{"formula": "gas-phase reaction BiH2(OtBu) → BiH2(OH) + Me2C=CH2", "xc": "transition-state theory on ωB97M-V//PBE0-D3(BJ)", "remark": "not checked against measurements", "log10(k∞/s⁻¹) at 200 °C": -12.9, "log10(k∞/s⁻¹) at 300 °C": -8.3, "log10(k∞/s⁻¹) at 400 °C": -5.0}
{"formula": "α-cristobalite SiO2(101) with 4.9 single silanols per nm²", "case": "reaction O-Si(nPr)(OMe)2* + H2O → O-Si(nPr)(OH)(OMe)* + MeOH (co-reactant's ligand exchange; following O-H* + Si(nPr)(OMe)3 → O-Si(nPr)(OMe)2* + MeOH; the grafted Si is bonded to one O of the surface), 1.63 nm² cell", "xc": "rev-vdW-DF2//r2SCAN+rVV10", "remark": "not checked against measurements", "precursor-state adsorption energy before reaction (negative = bound) [eV]": -0.69, "reaction energy with both reactants and products at infinite separation [eV]": 0.17, "energy of the separated products relative to the separated reactants, at the best site found [eV]": -0.02, "pre-desorption reaction energy, from separated reactants to adsorbed products [eV]": -0.40, "desorption energy of the gas-phase product [eV]": 0.56}